{"compound": "ordered Si0.5Ge2.5N4", "space_group": "Pm", "system": "neutral V_N (site 5 of 8), 28 atoms/cell", "method": "PBE+D3", "remark": "doubtful", "net magnetic moment of the simulation cell (spin only) [μB]": 0.371, "highest spin moment of any atom [μB]": 0.098}
{"compound": "rubidium hexaiodoplatinate(IV)", "space_group": "Fm-3m", "system": "neutral I_i, 36 atoms/cell", "method": "DFT-HSE06", "net magnetic moment of the simulation cell (spin only) [μB]": 1.001, "highest spin moment of any atom [μB]": 0.694}